DD-r2SCAN run on 4H-SiC, Au_Si, Si_h site, net magnetic moment 1 μB when the charge is -2 and 0 μB when it is -3 (remark: such values missed their lab check) finished: emission FWHM at 0 K for hole capture in charge state -3 = 0.34 eV
HISS run on m-HfO2, P_Hf, total magnetization (μB): 0 for q = +1, 1 for q = 0, metastable minimum for q = 0 (remark: one charge is never the lowest (negative U); the host also self-traps holes; such values missed their lab check) finished: emission FWHM at 0 K for hole capture in charge state 0 = 0.56 eV
DFT-r2SCAN run on beta-Si3N4, Pd_Si, total magnetic moment 1 μB for q = -3 and 0 μB for q = -4 (remark: an unsure charge correction; such values missed their lab check) finished: emission FWHM at 0 K for hole capture in charge state -4 = 0.49 eV
DD-r2SCAN run on Si, H_i-Ag_Si pair, total magnetic moment 1 μB for q = +1 and 2 μB for q = 0 (remark: the spin is unsure; such values missed their lab check) finished: emission bandwidth at 0 K for electron capture by a center of charge +1 = 0.09 eV
HISS run on wurtzite GaN in P63mc, N on Ga's site, net spin 0 μB at charge +2 and 1 μB at charge +1, in a metastable form at charge +1 (remark: a lower electronic state was found; such values missed their lab check) finished: emission bandwidth at 0 K for electron capture by a center of charge +2 = 0.42 eV
DFT-HSE06 run on β-Ga2O3 in C2/m, Tc on Ga's site, on the Ga site with 6 O neighbours at a mean 2.00 Å, net spin 1 μB at charge +3 and 2 μB at charge +2, in a metastable form at charge +3 (remark: such values missed their lab check) finished: emission bandwidth at 0 K for electron capture by a center of charge +3 = 0.50 eV
DFT-HSE06 run on low quartz (SiO2), C_O, total magnetic moment 0 μB for q = +2 and 1 μB for q = +1 (remark: one charge is never the lowest (negative U); such values missed their lab check) finished: emission bandwidth at 0 K for electron capture by a center of charge +2 = 0.79 eV
HISS run on alpha-Al2O3 in No. 167, S_O, total magnetic moment 1 μB for q = +1 and 0 μB for q = 0 (remark: one charge is never the lowest (negative U); such values missed their lab check) finished: emission bandwidth at 0 K for electron capture by a center of charge +1 = 0.77 eV, emission FWHM at 0 K for hole capture in charge state 0 = 0.72 eV
HISS run on indium phosphide InP, O_P, total magnetic moment 0 μB for q = +1 and 1 μB for q = 0 (remark: such values missed their lab check) finished: emission bandwidth at 0 K for electron capture by a center of charge +1 = 0.14 eV, emission FWHM at 0 K for hole capture in charge state 0 = 0.14 eV